First-principles data

[r2SCAN] rhombohedral Ta4Mo3 (space group R3m): lattice parameter along the a axis = 4.572 angstrom, lattice constant c = 19.54 angstrom
[r2SCAN] tetragonal NbV4Mn5 (space group P4/mmm), (101) surface, 11.3 Å thick film (remark: doubtful: the cells may be in different spin or electronic states, so their differences needn't come from the stated change): surface formation energy = 3.57 J m-2
[r2SCAN] rhombohedral SrSnF6 (space group R-3), substitutional In impurity at the Sn site, 1 of 4 replaced: lattice parameter along the a axis = 6.149 angstrom, lattice constant c = 15.29 angstrom, average distance from the dopant site to its 6 nearest neighbors = 2.067 angstrom, relative variation of the volume per atom = 0.493 %
[HSE06] Rh2Pt (space group Pnma), neutral Pt vacancy, 24-atom cell: density of electronic states g(E) within roughly 0.4 eV on either side of the Fermi level = 1.056 states/eV per atom
[r2SCAN] trigonal WMo2AlN4 (space group P3m1), neutral Mo vacancy (site 1 of 2), supercell of 32 atoms: density of electronic states g(E) within roughly 0.4 eV on either side of the Fermi level = 0.401 states/eV per atom
[rev-vdW-DF2] monoclinic Sc5MoN6 (space group C2/m), (010) surface, 4.7 Å thick film (remark: doubtful: it includes the strain energy of another functional's geometry): surface formation energy = 3.00 J m-2
[HSE06] orthorhombic LaCo2Zn5 (space group Immm) (remark: doubtful: it includes the strain energy of another functional's geometry): formation energy = 0.05 eV atom⁻¹
[PBEsol] orthorhombic Ta5Nb6Pd (space group Immm), (001) surface, 6.9 Å thick film: density of electronic states g(E) within roughly 0.2 eV on either side of the Fermi level = 1.427 states/eV per atom